DFT results

Task: estimate the r²SCAN result for MgCu2GeSe4 (space group I-42m).
Answer: calculated energy band gap 0.46 eV

Task: estimate the GGA-PBEsol result for Nb substituting for Mo in MoInF6 (space group R-3) (1 of 4 replaced) (remark: doubtful: two programs disagree under PBEsol).
Answer: total spin moment ms of the cell 11 μB

Q: What does DFT-LDA give for Hf4Ni3P8 (space group P-4m2) (remark: doubtful: it includes the strain energy of another functional's geometry)?
A: The ΔEf is -1.02 eV atom⁻¹.

Q: What does r²SCAN give for a neutral interstitial Ar atom in TaSe4 (space group C2/c) (30-site supercell)?
A: The DOS within ~0.4 eV of EF is 0.227 states/eV per atom.

Task: estimate the SevenNet-0 (machine-learned potential) result for Pb substituting for Bi in Cs2LiBiCl6 (space group Fm-3m) (1 of 4 replaced).
Answer: energy of substitution 0.19 eV

Q: What does GGA-PBEsol give for Ti substituting for Ta in HfTa2Nb2C5 (space group R-3m) (1 of 8 replaced)?
A: The energy of substitution is -0.76 eV.

Task: estimate the GGA-PBEsol result for K2HgGeSe4 (space group I-42m).
Answer: polycrystalline shear modulus in the Voigt-Reuss-Hill approximation 11.05 GPa, isotropic Young's modulus in the Voigt–Reuss–Hill (VRH) scheme 28.58 GPa, elastic modulus C11 38.54 GPa, elastic modulus C12 13.90 GPa and elastic modulus C13 9.60 GPa

Q: What does HSE give for a (010)-oriented Cu2CdSiS3Se surface (space group Cm) (3.9 Å slab)?
A: The surface energy γ is 0.43 J m-2.

Q: What does HSE give for a (101)-oriented Sc2Rh4Pt2B surface (space group I4/mmm) (4.6 Å slab) (remark: doubtful: it includes the strain energy of another functional's geometry)?
A: The surface energy γ is 2.08 J m-2.

Q: What does HISS give for the (010) surface of SrZnSn2 (space group P21/m) (6.8 Å film)?
A: The DOS within ~0.2 eV of EF is 0.462 states/eV per atom.

Q: What does HSE give for a (010)-oriented MgCd2O3 surface (space group Cc) (15.6 Å slab)?
A: The mean nearest-neighbour (NN) spacing is 2.016 Å, the separation of the film's two opposite outermost atomic planes is 14.06 Å and the shortest interatomic distance is 1.871 Å.

Task: estimate the mBEEF result for neutral antisite Se on the Te sublattice in ordered ZnSe0.75Te0.25 (space group I-42m) (vs. pure elements, 32 atoms/cell) (remark: doubtful: it includes the strain energy of another functional's geometry).
Answer: formation energy E_f -0.57 eV

Q: What does r²SCAN give for the (010) surface of IrCo4Al5 (space group Cmmm) (10.1 Å film)?
A: The mean nearest-neighbour (NN) spacing is 2.435 Å, the separation of the film's two opposite outermost atomic planes is 8.252 Å and the shortest interatomic distance is 2.359 Å.

Q: What does GGA-PBEsol give for a (110)-oriented LaCu2F6 surface (space group C2/m) (7.4 Å slab)?
A: The IP is 5.47 eV.

Task: estimate the GGA-PBEsol result for the (11-20) surface of Mg2CdHgTe4 (space group P3m1) (4.6 Å film).
Answer: calculated minimum vertical band gap 2.256 eV

Task: estimate the r²SCAN result for a neutral vacancy on the Ir sublattice in La4IrPdTe2 (space group P2/m) (32-site supercell).
Answer: DOS within ~0.4 eV of EF 0.695 states/eV per atom

Task: estimate the GGA-PBEsol result for a (101)-oriented Ca9In4 surface (space group I4/m) (14.7 Å slab).
Answer: DOS within ~0.2 eV of EF 0.781 states/eV per atom

Q: What does GGA-PBEsol give for Sb2ScAlO6 (space group R3m)?
A: The me* is 0.50 m_e.

Q: What does GGA-PBEsol give for the (100) surface of WMoC2 (space group Imm2) (5.8 Å film)?
A: The WF is 4.53 eV.

Q: What does PBEsol+DMFT give for C substituting for N (site 4 of 6) in TiVW4N6 (space group Pm) (1 of 12 replaced)?
A: The largest long-lived d-shell local moment in the paramagnetic state is 0.205 μB and the maximum equal-time d-shell moment is 1.729 μB.

Q: What does HSE give for Mo substituting for Ir in IrAl3 (space group P63/mmc) (12.5% Mo-doped)?
A: The DOS within ~0.4 eV of EF is 0.123 states/eV per atom.

Task: estimate the TM result for a (0001)-oriented Au3Sn3Bi surface (space group R-3) (12.1 Å slab).
Answer: WF 4.55 eV

Task: estimate the HSE result for wolframite-type ScTaO4 (space group P2/c).
Answer: calculated maximum gap around the Fermi energy 5.795 eV and calculated energy gap between occupied and unoccupied states 5.795 eV

Q: What does GAM give for Li substituting for Ni in CdNiC2O6 (space group R-3) (1 of 7 replaced)?
A: The total spin moment ms of the cell is 13 μB and the maximum spin magnetic moment on a single atom is 1.628 μB.

Q: What does GGA-PBEsol give for the (010) surface of GaAl4As2Sb3 (space group Cm) (4.2 Å film)?
A: The electron affinity (EA) is 3.82 eV.

Q: What does DFT-LDA give for Fe substituting for Pt in PtCu3 (space group Pm-3m) (25% Fe)?
A: The DOS within ~0.4 eV of EF is 0.525 states/eV per atom, the DOS spin polarization near EF is -43.47 %, the total spin moment ms of the cell is 3.113 μB and the maximum spin magnetic moment on a single atom is 2.656 μB.

Task: estimate the GGA-PBEsol result for a (010)-oriented Mg2Cd3S2Se3 surface (space group Cm) (4.2 Å slab).
Answer: calculated energy band gap 2.46 eV

Task: estimate the GGA-PBEsol result for a (11-20)-oriented Hg2Zn3SeTe4 surface (space group R3m) (6.5 Å slab).
Answer: electron affinity (EA) 4.02 eV

Task: estimate the r2SCANh result for PbCdSnSe3 (space group C2).
Answer: median energy of optical transitions 3.210 eV

Task: estimate the rev-vdW-DF2 result for Ga substituting for Ge (site 3 of 4) in Ge4SSe3 (space group Pm) (6.25% Ga).
Answer: total spin moment ms of the cell 0.999 μB and maximum spin magnetic moment on a single atom 0.192 μB

Task: estimate the HSE result for the (110) surface of Sc4TiN5 (space group I4/mmm) (4.4 Å film).
Answer: WF 1.68 eV

Q: What does GGA-PBEsol give for C substituting for B (site 2 of 2) in Co5NiB2 (space group Pmn21) (1 of 8 replaced)?
A: The DOS within ~0.4 eV of EF is 1.026 states/eV per atom, the DOS spin polarization near EF is -53.50 %, the total spin moment ms of the cell is 23.3 μB and the maximum spin magnetic moment on a single atom is 1.226 μB.